* W(110) with half a monolayer of O adsorbed at three-fold hollows in a (2×1) pattern, N atom (in C6H14N; bonded to 2 C, and to 2 W of the surface) of the adsorbed product of the step SiH3(NiPr2) → SiH3* + NiPr2*, at a coverage of 0.88/nm²: r2SCAN ΔSCF on r2SCAN+rVV10 geometries (remark: its lab check passed, but had no case like this; the product may have lower forms) core-level N 1s binding energy (from the Fermi level, calibrated to one measured line) 397.90 eV
* hydroxylated wurtzite ZnO(0001) (5.6 bridging OH/nm²), surface O atom (bonded to Zn, and to In of the adsorbate; 0.7 Å above the adsorbate-free surface's top heavy atom) beside the adsorbed product of the step O-H* + In(NMe2)3 → O-In(NMe2)2* + HNMe2, at a coverage of 0.92/nm²: r2SCAN on r2SCAN+rVV10 geometries (remark: the slab has an unscreened polarization field; the product may have lower forms) Bader charge of O (ground state) -1.23 e, Bader charge of O (with the core hole, counting its charge) -0.75 e
* amorphous indium gallium zinc oxide with an atomic ratio of In:Ga:Zn = 3:1:1, In atom (with a share of the trapped electrons; neighbours O at 2.07, 2.27, 2.30 and 2.46 Å; nearest metal Zn at 2.55 Å; 1.92 Å from the defect) at an O vacancy holding one H (charge -1; as H on metal; the missing O was bonded to 2 In and 2 Zn; nearest metals Zn at 1.7 Å, In at 1.9 Å, Zn at 2.2 Å, In at 2.4 Å and Zn at 3.3 Å): HSE06 ΔSCF on r2SCAN geometries (remark: not checked against measurements; a learned potential made the glass; it may ionize in a larger cell; metals trap two of the electrons, and in HSE06 such forms are almost never as stable as charge +1; without the cell's charged background, about 0.2 eV higher per unit of positive charge) core-level In 3d binding-energy shift (relative to its element's mean in the defect-free film) -0.72 eV
* tantalum heminitride in P-31m, In diffusing by the vacancy mechanism, on the Ta sublattice, in a pair with one Ta vacancy: PBEsol on r2SCAN geometries (remark: the same calculation in r2SCAN missed its lab check) activation energy of diffusion at a fixed vacancy concentration 3.53 eV
* (101) surface of α-cristobalite SiO₂ with a single-silanol density of 4.9 nm⁻², etch step (*O)2TiF2 + HF(g) + H2O(g) → (*O)TiF3 + *OH + H2O(g) (HF breaking the Ti-O back bond, with H2O as the proton's relay; once the site has reacted with 1 HF; Ti in place of the reacting Si atom; the site also has a dative bond to *OH), 1.63 nm² slab model: r2SCAN+rVV10 (remark: the path runs on past a lower adduct) highest occupied level of the slab (after the step, with any gaseous product gone, relative to vacuum) -8.03 eV, lowest unoccupied level of the slab (after the step, with any gaseous product gone, relative to vacuum) -4.30 eV
* bilayer of GaSe-type Ga2SeTe (Se-Ga-Ga-Te from the bottom) on ZrSe2 in AbC AbbA stacking, stacking notation starts at the bottom, capitals mark anions, common in-plane lattice imposed on the layers: rev-vdW-DF2 (remark: not checked against measurements; rough, as the gap is nearly or fully closed) valence band maximum relative to the vacuum above -4.956 eV, conduction band minimum relative to the vacuum above -4.910 eV
* the gas-phase protolysis Pt(CH3)2(cod) + (CH3)2NNH2 → Pt(CH3N(CH3)NH)(CH3)(cod) + CH4, cod: 1,5-cyclooctadiene: transition-state theory with Eckart tunneling on r2SCAN-D4//ωB97X-D3(BJ) (remark: the same calculation in ωB97M-V missed its lab check on rates) log10 of the rate constant in cm³ molecule⁻¹ s⁻¹ (100 °C, high-pressure limit) -32.6, log10 of the rate constant in cm³ molecule⁻¹ s⁻¹ (200 °C, high-pressure limit) -29.4, log10 of the rate constant in cm³ molecule⁻¹ s⁻¹ (300 °C, high-pressure limit) -27.1, log10 of the rate constant in cm³ molecule⁻¹ s⁻¹ (400 °C, high-pressure limit) -25.5
* excess Co atom in non-crystalline Nb₂O₅, charge: +2, configurational average over supercells: PBEsol on r2SCAN geometries (remark: not checked against measurements; a learned potential made the glass) barrier to migrate 10 Å from its lowest site 1.41 eV
* hydroxylated monoclinic HfO₂(-111) surface (2.3 terminal OH/nm², 2.3 bridging OH/nm²), surface Hf atom (bonded to 6 O, and to N of the adsorbate; 1.8 Å below the adsorbate-free surface's top heavy atom; one of 2 alike) beside the adsorbed product of the step O-Hf(C5H5)(NMe2)2* + O → O-Hf(C5H5)(NMe2)(NMeCH2)* + OH (earlier: HfCp(NMe2)3 binds at O-H and loses NMe2 as HNMe2), at a coverage of 0.76/nm²: PBEsol ΔSCF on r2SCAN+rVV10 geometries (remark: its lab check passed, but had no case like this; the product may have lower forms; less sure for a transition metal in a compound) core-level Hf 4f7/2 binding-energy shift (relative to the substrate's own line) -0.09 eV
* reaction MoCp(CO)2(NO)* → Mo(CO)2(NO)* + (Cp)* on Mo(110) precovered with 9.1 NH per nm², lateral cell area: 1.75 nm²: RPBE//rev-vdW-DF2 (remark: the layer has a lower arrangement that the search missed; the layer rearranges into a higher form than its reference, and a lower one may exist; a lower path may have been missed; DFT didn't follow the whole path) activation barrier from the adsorbed reactant 4.17 eV, energy of the transition state relative to the gas-phase reactant 2.01 eV
* adsorbate-free In₂O₃(111) (bixbyite), reaction InCl3(THF)* + THF(g) → InCl3(THF)2* at a top In atom (originally bonded to 5 O), A = 1.78 nm² per surface cell: ωB97M-V//r2SCAN+rVV10 (remark: not checked against measurements; a state may be metastable) reaction energy of the ligand's uptake -0.94 eV
* Sb on Nb's site in amorphous NbN, mean over sites: PBEsol on r2SCAN geometries (remark: not checked against measurements; a learned potential made the glass) substitution energy (against bulk Sb and bulk Nb) 4.15 eV
* N₂H₄ on the (0001) face of ruthenium precovered by N,N′-dimethylacetamidinate at 3.1 per nm², 1.59 nm² cell, Me-amd: N,N'-dimethylacetamidinate: optB88-vdW//rev-vdW-DF2 (remark: the same calculation in rev-vdW-DF2 missed its lab check on clean surfaces; the clean surface's cell may differ in width) change in adsorption energy from the clean surface (positive if weaker) 0.95 eV
* γ-InSe (R3m) doped with Zn on 2% of the In sites (3.4×10²⁰ cm⁻³), bulk layered crystal, periodic array of neutral dopants, site beside 3 Se and 1 In (in its layer's lower half, along z), at the undoped r2SCAN+rVV10 lattice, site symmetry 3m: r2SCAN+rVV10 (remark: not checked against measurements; another form is close in energy, and other methods may prefer it) lattice strain along c if the cell were freed -0.822 %, lattice strain perpendicular to c if the cell were freed 0.061 %, linear lattice strain per dopant density -6.86 Å³, calculated change in the band gap from the dopants' lattice strain alone -0.054 eV
* the aqueous cleavage of the Si-Ge bond of Si(GeH3)(OH)2-GeH3 (a cluster model of SiGe) by OH⁻, 1 further explicit water, etchant at 1 mol/L, associative path: ωB97M-V/SMD//B3LYP-D4 (remark: this method missed its lab check; with so few waters the separated reactants lie too high, so the etchant seems too reactive) electronic energy of the reactant complex relative to the separated reactants -86.6 kJ/mol, electronic energy of the first transition state relative to the separated reactants (Si-O forms and 2 H transfers) -34.0 kJ/mol, electronic energy of the first intermediate relative to the separated reactants (adduct) -86.4 kJ/mol, electronic energy of the second transition state relative to the separated reactants (Si-Ge breaks) -84.1 kJ/mol, electronic energy of the second intermediate relative to the separated reactants (with the bond broken and a new group on the center) -123.6 kJ/mol, electronic energy of the third transition state relative to the separated reactants (H transfer) -84.8 kJ/mol
* Si₂H₆ decomposition (Si₂H₆* → 2 SiH₃*) on Si-terminated NbSi₂(10-12) predosed with 7.8 CH₃O per nm², lateral cell area: 1.53 nm²: harmonic transition-state theory on rev-vdW-DF2 (remark: this method missed its lab check on clean surfaces' barriers; the surface itself rearranges; the barrier may be too low, as DFT didn't follow the whole path) log10 of the reaction probability per collision from the gas (300 °C, if the layer doesn't block it) -27.4